TaCo2 (Fd-3m); LDA; net magnetic moment: 0.0 μB per atom
Co₄LiGaGe₂ (P4/nmm, no. 129), 2:2 superlattice; PET-OMat-S (machine-learned potential); bulk modulus: 156 GPa
SrCaAg₂P₂ (P3̄m1, no. 164); HSEsol; mean electron effective mass: 0.87 electron masses
full-Heusler MnCo₂Sn; HSE06; calculated band gap: 0.0 eV
Hf₄ZnSn (P4/mmm, no. 123), 1:1 superlattice; MACE-MPA-0 (machine-learned potential); bulk modulus: 90 GPa
cubic antiperovskite Ca₃SiO; HSE06; density: 2.624 g/cm³; mean distance to the nearest neighbour: 2.546 Å; lattice constant a: 4.702 Å; mean distance from Si to its 12 nearest neighbours: 3.325 Å
cadmium cyanamide (CdCN₂) (R3̄m, no. 166); HSE03; median energy of the optical transitions: 8.212 eV
MoWCo₈Pt₂ (Pmn2₁, no. 31), 2:2 superlattice; EAM (force field); volume: 13 Å³ per atom